Simulation summary

diamond-cubic germanium, substitutional silicon impurity next to a substitutional boron impurity (Si_Ge–B_Ge), at the measured lattice, charge -1, C3v symmetry
functional: DFT-PBEsol
d(B–Si) at the defect (64-atom host supercell, 1 k-point): 2.078 angstrom